Simulation summary

hydrogenated amorphous silicon (a-Si:H) containing 10% hydrogen (H12Si108 supercell), reaction Si-Si + H2S → Si-SH + H-Si of one molecule with one Si-Si bond, chosen typical bond 2.29 Å, attacked Si 1×H + 3×Si, leaving Si 4×Si at 103°, 113°, 123° to the bond by PBE0-D3(BJ) on r2SCAN+rVV10 geometries (remark: barely checked against measurements; a learned potential made the glass; some cells of the glass have a lower form; probably about 0.2 eV too low, to judge by coupled cluster on molecules; the attacked bond doesn't fully break) -> relative TS energy ΔE_TS (w.r.t. the gas-phase reactant and guest-free glass) 1.48 eV
germanium (Fd-3m), ordered alloy with Se on 1 of 16 Ge sites, Ge15Se (F-43m), uncharged cell, pure shear stress on (111) along [11-2], other stresses zero by DFT-r2SCAN -> length of the most stretched Ge–Ge bond at 35.9% shear strain 2.565 angstrom
Si(111) with an on-top Cl monolayer (one per top Si) in which F replaces Cl at an areal density of 2.6 nm⁻², recoil ejection of SiF from the surface, single trajectory, recoil energy 7.731 eV, whole SiF group kicked along the outward surface normal, 3 Si–Si bonds to the surface, group's Si atom 2.06 Å below the topmost atom, 1.15 nm² cell, 0 K by r2SCAN molecular dynamics -> backward pull on the SiF unit 9.38 fs into the trajectory 3.32 eV/Å, backward pull on the SiF unit 19.9 fs into the trajectory 4.54 eV/Å, backward pull on the SiF unit 33.34 fs into the trajectory 2.20 eV/Å, backward pull on the SiF unit 49.5 fs into the trajectory 0.69 eV/Å, backward pull on the SiF unit 67.37 fs into the trajectory 0.77 eV/Å, backward pull on the SiF unit 86.85 fs into the trajectory 0.57 eV/Å
a-InGaZnO (In:Ga:Zn = 2:1:2), O atom (bonded to 1 In and 3 Zn; 2.76 Å from the defect) at interstitial H (charge -1; as H on metal; nearest metals In at 1.8 Å, In at 2.0 Å, Zn at 2.4 Å, Zn at 2.7 Å and In at 3.2 Å) by DFT-r2SCAN (remark: such values missed their lab check; a learned potential made the glass; usually not the lowest form at this charge; the sign means little, as η is near 1) -> NQCC C_Q for ¹⁷O 1.64 MHz, quadrupole asymmetry parameter η 0.97
aqueous [Hf(C6H4O2)(OH)(H2O)4]⁺ ion, pentagonal bipyramidal, singlet, ligand bound by 2 phenolic O; ligand, in any protonation state: catecholate by ωB97M-V/SMD//B3LYP-D4 with no outer waters -> lowest Wiberg bond order from Hf to the ligand's phenolic O 0.66, highest Wiberg bond order from Hf to the ligand's phenolic O 0.67, Wiberg bond index (WBI) between Hf and the hydroxo ligand 0.88, Hf–O_w Wiberg bond index (min) 0.31, maximum Hf–OH₂ Wiberg bond index 0.36
bare (0001)-oriented Ru, band of the C-H stretch of CH3 bonded to N (the 2nd highest in wavenumber of 7 such; 2 modes per cell) at the reacting site after the step Ta(NMe2)5 → Ta(NMe2)4* + NMe2*, supercell cross-section 1.0 nm² by rev-vdW-DF2 (remark: the product may have lower forms) -> mean bond distance of the stretching bonds 1.097 angstrom
rearranged form of bare monoclinic HfO2(001), then modified (added HCl: 11.4 per nm²), recoil ejection of H2O from the surface, whole H2O group kicked along the outward surface normal, 1 O–Hf bond to the surface, group's O atom 2.31 Å below the topmost atom, 1.06 nm² cell, 0 K by r2SCAN molecular dynamics (remark: not checked against measurements) -> residual outward E_trans of escaped H2O (est., E_recoil = 1.895 eV) 0.12 eV, residual outward E_trans of escaped H2O (est., E_recoil = 2.841 eV) 1.01 eV
the gas-phase abstraction SiF4 + SiCl3 → SiF3 + SiCl3F by ωB97M-V//ωB97X-D3(BJ) -> Eckart tunneling coefficient of the highest-lying transition state at 100 °C 1, Eckart tunneling coefficient of the highest-lying transition state at 200 °C 1, Eckart tunneling coefficient of the highest-lying transition state at 300 °C 1, Eckart tunneling coefficient of the highest-lying transition state at 400 °C 1
solid Er(bipy)(C6H9O2)3 (C6H9O2 has SMILES CCC(=O)C=C(C)[O-]), molecular crystal, space group P21/c, Z = 4 in the primitive cell by rev-vdW-DF2 -> mean bond length ⟨d(Er–O)⟩ 2.302 angstrom, mean bond length ⟨d(Er–N)⟩ 2.544 angstrom, shortest intermolecular O···H distance 2.26 angstrom, shortest intermolecular C···H distance 2.61 angstrom, nearest H–H distance between neighbouring molecules 2.09 angstrom
a-GaZnO (Ga:Zn = 1:1), Zn atom (bonded to 4 O; 2.35 Å from the defect) at interstitial H (charge +1; as a hydroxyl; nearest metals Ga at 2.3 Å, Ga at 2.3 Å, Zn at 2.4 Å, Ga at 2.7 Å and Zn at 3.0 Å) by HSE06 on r2SCAN geometries (remark: such values missed their lab check; a learned potential made the glass; includes a lasting rearrangement of the glass; the sign means little, as η is near 1) -> ⁶⁷Zn quadrupolar coupling constant C_Q 14.3 MHz
a-InZnO (In:Zn = 1:3), O atom (bonded to 3 Zn at 1.87 to 1.90 Å), defect-free, melt-quenched sample 6 by LAK on r2SCAN geometries (remark: such values missed their lab check; a learned potential made the glass) -> NQCC C_Q for ¹⁷O 3.95 MHz
bare (110) surface of RuAl, ordered monolayer of the carboxylic acid C12H22O2 (R-COOH → RCOO* + ½ H2, R = undec-10-enyl), 3.99 molecules/nm², 1 per cell by rev-vdW-DF2 (remark: this kind of calculation missed its lab check; r2SCAN+rVV10's magnetism here may be an artefact; such tilts were far too large) -> chain tilt θ_t away from the perpendicular to the surface 45 degrees
Ta2AlC (P63/mmc), Cd at the Al position (Cd_Al) by PBEsol on r2SCAN geometries (remark: not checked against measurements) -> solution energy of Cd relative to bulk Cd and bulk Al 0.96 eV
hydroxylated alpha-phase Al2O3 (0001) with 15.3 × 10¹⁴ bridging OH groups per cm², O atom (in CH3AlClO3; bonded to C and O; accepting an H bond from O) of the adsorbed product of the step O-AlMeCl* + O3 → O-AlCl(OOOMe)* (earlier: AlMe2Cl monomer binds at O-H and loses Me as CH4), adsorbate coverage of 0.73 per nm² by r2SCAN ΔSCF on r2SCAN+rVV10 geometries (remark: its lab check passed, but had no case like this; the product may have lower forms) -> O 1s initial-state shift vs. the substrate line 3.18 eV
O vacancy with added 2 H near the interface of SiO2 on Si(001) (model 2), within non-crystalline SiO2, 5.2 Å from interface no. 1 by HISS (remark: one site in one model; not checked against measurements) -> energy required to remove 2 H as free atoms, with the charge staying at 0 6.16 eV, E_b relative to 2 isolated H atoms (E_b > 0 if bound), E_F at the valence band maximum of Si 6.16 eV, E_bind (positive = bound) referenced to 2 H atoms in vacuum, E_F = (E_VBM + E_CBM)/2 of Si 6.16 eV, E_b relative to 2 isolated H atoms (E_b > 0 if bound), E_F at the conduction band minimum of Si 6.16 eV
zirconium disilicide (Cmcm), C49 (axes c < a < b), relaxed uniaxial tension in the [001] direction by RPBE (remark: past the first instability in r2SCAN) -> tensile stress (true) at 23.1% extension 24.5 GPa, tensile stress (true) at 23.8% extension 24.5 GPa, tensile stress (true) at 24.4% extension 24.1 GPa, tensile stress (true) at 25% extension 3.19 GPa
purple plague (Fm-3m), free-standing 2.34 nm thick (110) film, 11-atomic-layer-thick film by PBEsol on rescaled r2SCAN geometries -> density of states at the Fermi level 0.314 states/(eV atom)
adsorbate-free Cu (111) facet, O atom (bonded to P, and to Cu of the surface) of intact adsorbed POCl3, adsorbate coverage of 1.14 per nm² by r2SCAN ΔSCF on r2SCAN+rVV10 geometries (remark: not checked against measurements; at best metastable, as a reacted form is lower) -> ΔBE(O 1s) vs. O bonded to P in POCl3(g) (adsorbate-free surface work function Φ added) -1.07 eV, O 1s BE shift, initial-state part (adsorbate-free surface WF added, reference: O bonded to P in gas-phase POCl3) 1.55 eV, electronic relaxation part of the work-function-corrected oxygen 1s XPS shift vs. O attached to P in POCl3 vapour (Φ of the adsorbate-free surface added) -2.62 eV
cyclo[CH2CH2CH2CH2CH2](ads) on HfSi(210) (Si-terminated, axis convention b < c < a) by r2SCAN+rVV10//rev-vdW-DF2 (remark: the same calculation in rev-vdW-DF2 missed its lab check on binding energies) -> harmonic Gibbs free energy of adsorption at 10 Pa and 200 °C 0.55 eV, harmonic Gibbs free energy of adsorption at 10 Pa and 300 °C 0.80 eV, harmonic Gibbs free energy of adsorption at 10 Pa and 400 °C 1.04 eV
SiO2(101) (α-cristobalite, single SiOH: 4.9 nm⁻²), Ta atom (bonded to 5 O, and to O of the surface) of intact adsorbed Ta(OMe)5, adsorbate coverage of 0.61 per nm² by PBEsol ΔSCF on r2SCAN+rVV10 geometries (remark: its lab check passed, but had no case like this; its calibration, in a metal, may not carry over; less sure for a transition metal in a compound) -> Ta 4f7/2 BE (vs. E_vac of the adsorbate-free surface, one-point calibration to experiment) 30.77 eV
SrTiO3 with an amorphous structure, reaction Ti-O + HCl → Ti-Cl + H-O of one molecule with one Ti-O bond, at one 1.78 Å bond picked for a low product, with the attacked Ti bonded to 4 O, and the leaving O to 1 Ti and 3 Sr at angles of 91°, 107° and 148° to the bond by PBE0-D3(BJ) on r2SCAN+rVV10 geometries (remark: the same calculation in r2SCAN+rVV10 missed its lab check on reaction energies; a learned potential made the glass; other bonds change too; the search is unsure in glasses with a metal; the molecule falls apart with no barrier; the attacked bond doesn't fully break; includes a lasting rearrangement of the glass) -> Δ_rE relative to the infinitely separated molecule and glass, negative if exoergic -1.62 eV
amorphous In-Zn oxide (In:Zn = 1:5), Zn atom (bonded to 4 O; 3.65 Å from the defect) at an O vacancy (charge 0; the missing O was bonded to 1 In and 3 Zn; nearest metals Zn at 1.5 Å, Zn at 2.0 Å, Zn at 2.4 Å, In at 2.5 Å and Zn at 3.1 Å) by DFT-r2SCAN (remark: not checked against measurements; a learned potential made the glass; with the core hole its sign may differ) -> Zn 1s binding energy shift without final-state effects, relative to the Zn average in the defect-free film -0.34 eV, Zn 1s binding energy shift in the initial-state approximation, relative to the same atom without the defect -0.04 eV
gaseous YCl2(py), name: dichloro(pyridine)yttrium by ωB97M-V//ωB97X-D3(BJ) (remark: not checked against measurements) -> adiabatic ionisation energy to the rearranged cation 5.64 eV
CH3NCH2 adsorbed on the Co/Si-terminated CoSi2(110) surface by optB88-vdW//rev-vdW-DF2 (remark: the same calculation in rev-vdW-DF2 missed its lab check) -> adsorption energy E_ads (negative = bound) -1.98 eV, ΔE_f (vs. CH4(g), NH3(g), H2(g)) 1.07 eV
a Ge vacancy near the interface of Al2O3 on Ge(001), 4.7 Å into the Ge from interface 1, the upper (001) face of Ge against Al2O3, at a site bonded to 4 Ge by TASK (remark: one site in one model; not converged with the cell's size; the same calculation in HSE06 missed its lab check) -> thermodynamic charge-state transition energy (-2/-3) from the top of the germanium valence band 0.52 eV
loss of a C atom from CCHCHCHCC* to the Pt(111) surface, leaving CCHCHCHC* + C* by harmonic transition-state theory on RPBE//rev-vdW-DF2 -> log10 k_f(200 °C) in s⁻¹ -0.2, log10 k_f(300 °C) in s⁻¹ 2.1, log10 k_f(400 °C) in s⁻¹ 3.7, log10 of the backward rate constant in site⁻¹ s⁻¹ at 300 °C and unit coverages -0.2
atomic C adsorbed on Ir(211) precovered with 5.5 O per nm², 1.09 nm² cell by rev-vdW-DF2 -> net charge of the adsorbed species by Bader analysis -0.54 e, work-function difference between the surface with and without the adsorbate 0.04 eV, highest adsorbate normal-mode frequency (harmonic approximation) 612 cm^-1
a-InGaZnO (In:Ga:Zn = 1:3:2), O atom (bonded to 1 Ga and 2 Zn; 3.75 Å from the defect) at an O vacancy (charge 0; the missing O was bonded to 2 Ga and 1 Zn; nearest metals Ga at 1.7 Å, Ga at 1.7 Å, Zn at 2.8 Å, Ga at 3.2 Å and Ga at 3.3 Å) by LAK on r2SCAN geometries (remark: such values missed their lab check; a learned potential made the glass) -> NQCC C_Q for ¹⁷O 4.60 MHz
amorphous In-Ga oxide (In:Ga = 2:1), O atom (bonded to 2 In and 1 Ga; to 3 In and 1 Ga without the defect; 2.75 Å from the defect) at an O vacancy (charge +2; the missing O was bonded to 2 In and 1 Ga; nearest metals Ga at 2.0 Å, In at 2.0 Å, In at 2.5 Å, In at 3.4 Å and In at 3.4 Å) by DFT-r2SCAN (remark: not checked against measurements; a learned potential made the glass; without the cell's charged background, about 0.2 eV higher per unit of positive charge; with the core hole its sign may differ) -> O 1s binding energy shift without final-state effects, relative to the O average in the defect-free film -0.16 eV, O 1s binding energy shift in the initial-state approximation, relative to the same atom without the defect 0.58 eV
reaction NiO(tmeda)* → NiO* + tmeda* on Ni(111), tmeda: tetramethylethylenediamine by harmonic transition-state theory on optB88-vdW//rev-vdW-DF2 (remark: the same calculation in rev-vdW-DF2 missed its lab check on barriers; the saddle has no imaginary mode on a rigid slab; DFT didn't follow the whole path) -> log10 k_f(200 °C) in s⁻¹ -2.5, log10 k_f(300 °C) in s⁻¹ 0.3, log10 k_f(400 °C) in s⁻¹ 2.3, log10 of the backward rate constant in site⁻¹ s⁻¹ at 300 °C and unit coverages 10.1
W (Im-3m), V on W's site at the 1/2⟨111⟩ edge dislocation, Burgers vector 1/2⟨111⟩, line along ⟨112⟩, glide plane (110), one defect per 7.7 Å of line by DFT-PBEsol (remark: the same calculation in r2SCAN missed its lab check) -> segregation energy to the dislocation, sign chosen so that positive means attraction 0.42 eV
a-InGaZnO (In:Ga:Zn = 1:1:4), O atom (neighbours Ga at 1.85 Å (which has 4 O), Zn at 1.94 Å (4 O), In at 2.05 Å (2 O); 3.57 Å from the defect) at an O vacancy holding one H (charge 0; as H on metal; the missing O was bonded to 1 In and 2 Zn; nearest metals Zn at 1.8 Å, Zn at 1.9 Å, In at 2.5 Å, Zn at 2.8 Å and In at 3.0 Å) by DFT-r2SCAN (remark: not checked against measurements; a learned potential made the glass; this form is never the stable one in HSE06) -> ¹⁷O Fermi contact term -43.0 MHz, principal ¹⁷O HFCC (smallest in magnitude) -23.4 MHz, ¹⁷O hyperfine principal value (intermediate in magnitude) -23.5 MHz, largest-magnitude principal value of the ¹⁷O hyperfine tensor -82.1 MHz